| Formula | Symmetry | Case | Method | Remark | Result |
|---|---|---|---|---|---|
| a-SiO2 with a surface OH coverage of 4.1 per nm² | - | reaction O-H* + EtI → O-C2H5* + HI (EtI = iodoethane), 1.45 nm² cell, gas at 10 Pa | transition-state theory on HSE06-D3(BJ)//r2SCAN+rVV10 | r2SCAN+rVV10 missed its lab check on sticking probabilities; one patch of a glass that a learned potential made; the slab has a lower form | log10(net TOF / s⁻¹) at 150 °C, without competing reactions -15.5; log10(net TOF / s⁻¹) at 250 °C, without competing reactions -12.4; log10(net TOF / s⁻¹) at 350 °C, without competing reactions -10.3; log10(net TOF / s⁻¹) at 450 °C, without competing reactions -8.8 |
| Al0.75Sc0.25N in the NaCl (B1) structure containing 16.7% gadolinium on the metal sites | - | stress-free, one quasi-random Al28Sc12Gd8N48 cell | LDA | not checked against measurements | unit-cell edge length a 4.327 Å |
| gaseous RhCp(CNMe) | - | name: (cyclopentadienyl)(methyl isocyanide)rhodium | ωB97M-V//ωB97X-D3(BJ) | - | rhodium 4d content of the orbital containing the added electron in the relaxed negative ion 47 %; carbon 2p content of the orbital containing the added electron in the relaxed negative ion 27 %; rhodium 5s content of the orbital containing the added electron in the relaxed negative ion 17 %; RMS orbital radius of the additional electron in the relaxed negative ion 1.9 Å |
| gaseous VH2 | - | name: vanadium dihydride | ωB97M-V//ωB97X-D3(BJ) | - | spin multiplicity of the ground state 4 |
| baddeleyite-type hafnium oxide | - | Ni interstitial defect, charge 0 | r2SCAN | such values missed their lab check | initial-state O 1s ΔBE referenced to the defect-free host (1 atom, distance to defect center 1.9 Å, algebraic minimum over 2 nonequivalent sites at that distance) 0.70 eV; initial-state chemical shift of the oxygen 1s binding energy, referenced to the perfect lattice, for the atom with the higher value of 2 distinct kinds lying 1.9 Å from the centre of the defect 0.85 eV; initial-state O 1s core-level binding energy shift relative to the pristine crystal for an atom 2.0 Å from the defect center 0.52 eV; initial-state O 1s core-level binding energy shift relative to the pristine crystal for an atom 2.3 Å from the defect center 0.15 eV; initial-state O 1s ΔBE referenced to the defect-free host (1 atom, distance to defect center 2.8 Å, algebraic minimum over 2 nonequivalent sites at that distance) -0.20 eV; initial-state ΔE_B(O 1s) w.r.t. perfect crystal (avg. of 2 atoms at r = 2.8 Å from defect center, higher-valued of 2 site types at this r) 0.04 eV |
| adsorbate-free Ru (0001) facet | - | C atom (bonded to H and 2 C, and to Ru of the surface; C-C 1.44 Å, C-surface Ru 2.59 Å) of intact adsorbed PhSH, coverage 0.99 per nm² | RPBE ΔSCF on r2SCAN+rVV10 geometries | not checked against measurements; at best metastable, as a reacted form is lower | core-level C 1s binding-energy shift (relative to C bonded to H and 2 C in gaseous PhSH, 1.39 and 1.40 Å from its heavy neighbours, after adding the adsorbate-free surface's work function) -0.63 eV |
| 4H-silicon carbide | P6_3mc | Mg replacing Si, 4H polytype, charge +1, spin 3/2, on the quasi-cubic site of Si, about C3v symmetry, nucleus: Mg with 4 C at 2.11 to 2.16 Å, part of the defect, 2.11 Å from the atom with the most spin | r2SCAN on HSE06 geometries | - | ²⁵Mg nuclear quadrupole coupling constant 2.73 MHz; N↑ − N↓ in the atom's Voronoi cell 0.139 electrons |
| surface reaction Si2H6_ads → SiH3SiH2_ads + H_ads on Mo(110) with 8.0 × 10¹⁴ cm⁻² of preadsorbed O | - | 1.12 nm² cell | harmonic transition-state theory on RPBE//rev-vdW-DF2 | the layer rearranges into a higher form than its reference, and a lower one may exist; an adsorbate has partly split; an adsorbed state may be short-lived; it may split as it lands | log10 k_f(200 °C) in s⁻¹ 12.6; log10 k_f(300 °C) in s⁻¹ 12.6; log10 k_f(400 °C) in s⁻¹ 12.7 |
| free-standing (110) slab of tetragonal (P42/nmc) Hf0.5Zr0.5O2 with 6 cation layers | - | indexed on a 3.6 × 3.6 × 5.2 Å cell, Hf and Zr in alternate planes, with 2 HCl taken up on each face per 26 Å² cell | LDA on r2SCAN+rVV10 geometries | not checked against measurements; it may have no barrier to the lower form; only metastable | surface energy (mean of both faces, relative to the crystal and free HCl at 0 K) -0.27 J/m^2; energy with respect to the bulk monoclinic (P21/c) phase and isolated HCl at 0 K 10.1 meV per cation; mean HCl uptake energy per molecule, relative to the adsorbate-free film (negative if downhill) -2.015 eV |
| beta-Si3N4 | P63/m | B on Si's site next to O on N's site, charge -1, spin 1/2, on the N site with 3 Si at a mean 1.74 Å, about C1 symmetry, nucleus: N with 3 Si at 1.71 to 1.74 Å, 2.86 Å from the atom with the most spin | DD-PBE0 on HSE06 geometries | this charge is never the stable one | ¹⁴N isotropic hyperfine coupling constant 18.6 MHz; dipolar hyperfine coupling T of ¹⁴N (A∥ = A_iso + 2T) 1.07 MHz; ¹⁴N nuclear quadrupole coupling constant -2.16 MHz; N↑ − N↓ in the atom's Voronoi cell 0.038 electrons |
| amorphous In-Zn oxide (In:Zn = 1:1) | - | O vacancy (charge +1) | r2SCAN | not checked against measurements; a learned potential made the glass; such forms are almost never the stable ones; most sites may ionize in a larger cell; some sites aren't minima in HSE06 | standard deviation of the full EPR spectrum due to In, Ga and H hyperfine coupling, averaged over 17 sites 239.7 mT; lowest root-mean-square width of the overall ESR hyperfine envelope from In, Ga and H nuclei among 17 sites 18.0 mT; highest root-mean-square width of the overall ESR hyperfine envelope from In, Ga and H nuclei among 17 sites 507.2 mT; 1σ dispersion across 17 sites of the root-mean-square width of the complete electron paramagnetic resonance spectrum from In, Ga and H hyperfine couplings 146.2 mT |
| amorphous In-Zn oxide (In:Zn = 5:1) | - | In atom (bonded to 4 O at 2.02 to 2.11 Å), defect-free, quenched sample 1 | HSE06 on r2SCAN geometries | such values missed their lab check, which had only other elements; a learned potential made the glass; the sign means little, as η is near 1 | C_Q(¹¹⁵In) -166 MHz |
| gas-phase reaction ZnMe(NHEt) → ZnMe + NHEt | - | - | a collision-limit estimate on ωB97M-V//PBE0-D3(BJ) | not checked against measurements | log₁₀ of the upper-bound high-pressure-limit rate coefficient in s⁻¹ at 200 °C -17.4; log₁₀ of the upper-bound high-pressure-limit rate coefficient in s⁻¹ at 300 °C -11.2; log₁₀ of the upper-bound high-pressure-limit rate coefficient in s⁻¹ at 400 °C -6.8 |
| wurtzite GaN alloyed with Sb at 8.33% of the cation sites | - | stress-free, one quasi-random Ga44Sb4N48 cell | HSE06 | not checked against measurements | static relative permittivity ε_r normal to c at constant strain 11.52; static dielectric constant along c at fixed strain 12.69 |
| amorphous mixed oxide of indium, gallium and zinc in the atomic proportions 1:3:2 | - | O atom (neighbours Ga at 1.91 Å (which has 5 O), Zn at 1.94 Å (4 O), Zn at 2.07 Å (4 O), Zn at 2.22 Å (4 O); 3.93 Å from the defect) at an O vacancy (charge 0; the missing O was bonded to 3 In and 1 Ga; nearest metals Ga at 1.7 Å, In at 2.2 Å, In at 2.5 Å, In at 2.6 Å and Zn at 3.1 Å) | LAK with a full core hole on r2SCAN geometries | such values missed their lab check; a learned potential made the glass | O K-edge XANES onset shift (same atom, with defect minus without) 0.17 eV; E_centroid(with defect) − E_centroid(without defect) for the same atom's O K-edge absorption -0.17 eV |
| gas-phase reaction SiCl3(NC4H8) → SiCl3 + NC4H8 | - | NC4H8: pyrrolidino | a collision-limit estimate on ωB97M(2)//PBE0-D3(BJ) | not checked against measurements | log₁₀ of the upper-bound high-pressure-limit rate coefficient in s⁻¹ at 200 °C -26.2; log₁₀ of the upper-bound high-pressure-limit rate coefficient in s⁻¹ at 300 °C -18.2; log₁₀ of the upper-bound high-pressure-limit rate coefficient in s⁻¹ at 400 °C -12.5 |
| a-InGaZnO4 model prepared by cooling at 270 K/ps | - | O atom (neighbours Ga at 1.83 Å (which has 4 O), Ga at 1.93 Å (5 O), Zn at 1.95 Å (4 O)), defect-free, quenched sample 4, 1 eV broadening, energy scale calibrated to ZnO's measured peak | r2SCAN with a full core hole | not checked against measurements; a learned potential made the glass | O K-edge peak absorption cross section (single peak) 1.32 Mb |
| CHCHC* → C2H2* + C* on Pt(111) | - | - | optB88-vdW//rev-vdW-DF2 | not checked against measurements | reaction energy with each species adsorbed separately -0.08 eV |
| gaseous TaH2Cl | - | name: chlorodihydridotantalum | ωB97M-V without VV10//ωB97X-D3(BJ) | - | μ 0.25 D |
| ZnO (zinc oxide) | - | defect pair of Li replacing Zn and a H interstitial defect, charge 0, C3v symmetry, local vibrational mode: the 3rd highest of 5, shared by the defect's Li and H, 2-fold degenerate | r2SCAN | its lab check passed, but had no case like this; may lie within the host's longitudinal optical band | harmonic frequency 594 1/cm; ω_harm (reduced displacement set for functional comparison) 596 1/cm; harmonic vibrational wavenumber after ⁷Li → ⁶Li substitution of the defect Li atom 614 1/cm |
| a-TiO2 with a surface OH coverage of 4.1 per nm² | - | reaction O-H* + MoCl5 → O-MoCl4* + HCl at a full inhibitor layer of acetylacetone (enol) (bound by Hacac + OH* → C5H7O2* + H2O; 2.0 per nm²), 1.46 nm² cell | optB88-vdW//r2SCAN+rVV10 | not checked against measurements; one patch of a glass that a learned potential made | E_TS relative to the separated reactants -0.69 eV; activation energy from the adsorbed state 0.41 eV; ΔE_TS, inhibited minus uninhibited surface, each at its best site 0.21 eV; reaction energy from the separated reactants to the adsorbed products -1.47 eV; E(separated products) − E(separated reactants) -1.15 eV |
| amorphous In-Ga-Zn oxide (In:Ga:Zn = 2:1:2) | - | O atom (bonded to 1 In and 2 Zn; 3.11 Å from the defect) at an O vacancy holding one H (charge +1; as H on metal; the missing O was bonded to 3 In; nearest metals In at 2.1 Å, In at 2.1 Å, In at 2.6 Å, In at 3.3 Å and Zn at 3.5 Å) | LAK on r2SCAN geometries | such values missed their lab check; a learned potential made the glass | nuclear quadrupole coupling constant C_Q of ¹⁷O 4.44 MHz |
| dangling bond on a germanium atom with two Ge and one O nearest neighbors, in the vicinity of the Al2O3/Ge(001) interface | - | 0.3 Å into the Ge from interface 2, the lower (001) face of Ge against Al2O3, total charge +1, reaction: Ge-H → bare Ge + H in a nearby bond | HISS | one path at one site in one model; a carrier stays in the bands, so the reacting atoms have another charge; not checked against measurements | energy change of the reaction (products minus reactants) 1.73 eV |
| elementary step MoH2* + H* → MoH* + H2* on hexagonal MoSi2(10-11) with Si termination | - | - | harmonic transition-state theory on r2SCAN+rVV10//rev-vdW-DF2 | the same calculation in rev-vdW-DF2 missed its lab check on barriers; the saddle is only one stage's, and another may be higher; DFT didn't follow the whole path | log10 k_b (s⁻¹ per site, unit coverages) at 300 °C 10.7 |